Simulation summary

* CaMnRuSi2 in I-4m2, tetragonal: PBEsol+DMFT largest lasting moment of a d shell in the paramagnet 2.559 μB, largest instantaneous moment of a d shell 2.960 μB
* Ta4Co7Ag in R-3m, neutral Co vacancy (next to 6 Co), 36-atom cell: PBEsol+DMFT largest lasting moment of a d shell in the paramagnet 0.613 μB, largest instantaneous moment of a d shell 1.569 μB
* anti-NiAs-type niobium nitride: PBEsol+DMFT largest lasting moment of a d shell in the paramagnet 0.000 μB, largest instantaneous moment of a d shell 1.565 μB
* MnS2 (manganese disulfide) in P-3m1, trigonal, sheet, 3 ML: PBEsol+DMFT largest lasting moment of a d shell in the paramagnet 2.953 μB, largest instantaneous moment of a d shell 3.218 μB
* Ti6Bi2N, (0001) film, ca. 14 Å thick, in the ordered crystal's own setting, outermost Bi sites occupied by Sc: PBEsol+DMFT largest lasting moment of a d shell in the paramagnet 0.477 μB, largest instantaneous moment of a d shell 1.711 μB, mass enhancement of the quasiparticles 1.366
* ScFeGe in P4/nmm, tetragonal: PBEsol+DMFT largest lasting moment of a d shell in the paramagnet 1.155 μB, largest instantaneous moment of a d shell 2.027 μB
* Pt2Ni3Al5 in P4/mmm, tetragonal, (110) slab, 8.3 Å thick layer: PBEsol+DMFT largest lasting moment of a d shell in the paramagnet 0.062 μB, largest instantaneous moment of a d shell 0.948 μB, mass enhancement of the quasiparticles 1.137
* Rb2KMnF6 in I4/m: PBEsol+DMFT largest lasting moment of a d shell in the paramagnet 3.915 μB, largest instantaneous moment of a d shell 3.962 μB
* FeOsAl4 in Pmc2_1, orthorhombic: PBEsol+DMFT largest lasting moment of a d shell in the paramagnet 0.485 μB, largest instantaneous moment of a d shell 1.734 μB, mass enhancement of the quasiparticles 1.447
* Hf2MnPd9 in P4/mmm, tetragonal, neutral Pd vacancy (site 3 of 4), supercell size: 24 atoms: PBEsol+DMFT largest lasting moment of a d shell in the paramagnet 4.120 μB, largest instantaneous moment of a d shell 4.189 μB
* YMn2Ga4 in I4/mmm, (101) surface, 4.0 Å film: PBEsol+DMFT largest lasting moment of a d shell in the paramagnet 3.800 μB, largest instantaneous moment of a d shell 3.903 μB
* TiCo2Se3 in P21/m, sheet, 2 layers: PBEsol+DMFT largest lasting moment of a d shell in the paramagnet 1.216 μB, largest instantaneous moment of a d shell 1.734 μB, mass enhancement of the quasiparticles 3.055